Computed values

| crystal | symmetry | case | functional | remark | surface energy γ [J/m²] |
|---|---|---|---|---|---|
| Fe5CoNi4 | P4/mmm, #123 | (110) slab, 5.2 Å film | HSE12s | doubtful: it includes the strain energy of another functional's geometry | 1.27 |
| CaMnF6 | C2/m | (010) surface, 14.3 Å film | PBEsol | - | 0.55 |